First-principles data

- clean (110) surface of molybdenum, bis(acetylacetonato)dioxomolybdenum adsorbed on a full inhibitor layer of acetic acid (bound by AcOH → C2H3O* + O* + ½ H2; 3.9 per nm²), less one molecule per cell,, 1.54 nm² surface unit cell: transition-state theory on r²SCAN+rVV10 (remark: not checked against measurements; with estimated vibrations) Arrhenius activation energy E$_{a}$,des for desorption of the intact molecule, T = 250 °C 3.86 eV, log10(ν$_{des}$ / s⁻¹) for desorption of the intact molecule at 250 °C 22.2, decadic logarithm of the molecular desorption rate constant in s⁻¹ at 150 °C -23.9, decadic logarithm of the molecular desorption rate constant in s⁻¹ at 250 °C -15.0, decadic logarithm of the molecular desorption rate constant in s⁻¹ at 350 °C -9.1